Simulation summary

| Formula | Symmetry | Functional | Intraband plasma frequency ω_p (isotropic average) [eV] | Direction-averaged resistivity scaling figure of merit (ρ_0λ) [10⁻¹⁶ Ω m²] | VRH Poisson's ratio | Polycrystalline longitudinal sound velocity [km s⁻¹] | Transverse sound velocity v_t of the polycrystalline aggregate [km s⁻¹] | θ_D from elastic constants [K] |
|---|---|---|---|---|---|---|---|---|
| Ti2MoAu | Fm-3m | PBEsol | 4.572 | 8.743 | 0.344 | 5.124 | 2.501 | 334.6 |